Calculated properties

WGeO4 [P4/mmm] was studied in rev-vdW-DF2, where its lowest optical phonon at the zone centre (negative if imaginary) equals 82.17 cm⁻¹.

In the lab, CdS (P63mc) shows a band gap of 2.5 eV (wurtzite). Within hybrid DFT (HSE06), wurtzite CdS is found to have a calculated band gap of 2.27 eV.

Within DFT (r2SCAN), CoNiAl2 [P4/mmm] (at p = 8 GPa) is found to have a calculated band gap of 0.00 eV.

AlB3N4 [Imm2] (at p = 2 GPa) was studied in GFN1-xTB (tight binding), where its mean electron effective mass equals 0.84 m_e.